ZnHg3S4 [Amm2]
functional: BEEF-vdW
remark: doubtful: the gap is so narrow that the bands may be crossed or inverted
calculated smallest direct gap: 0.060 eV

Hf₂ZrTi₃N₆ [#12], +1.6% [100] uniaxial strain
functional: HSE06
volume: 10.6 Å³ per atom

hexagonal TiB₂
functional: AM05+SOC
density of states within about 0.4 eV of the Fermi level: 0.142 states/eV per atom

Co₂IrAl₃ [#123]
functional: PBEsol
bulk modulus: 210 GPa

Al₅As₂Sb₃ [#44]
functional: LDA
electron effective mass: 0.34 electron masses

Mg₂Cu₃As [#166]
functional: PBEsol
density of states within about 0.2 eV of the Fermi level: 0.264 states/eV per atom
shear modulus (Hill average): 50.11 GPa
Young's modulus (Hill average): 128.2 GPa
elastic constant C11: 172.7 GPa
elastic constant C12: 58.03 GPa
elastic constant C13: 61.14 GPa

MgZn₃Se₄ [#115]
functional: r²SCAN
hole mass (harmonic mean over directions): 0.354 m_e

Cs₂RbIrO₆ [#225]
functional: r²SCAN
remark: without LO-TO splitting
highest zone-center phonon: 783 cm⁻¹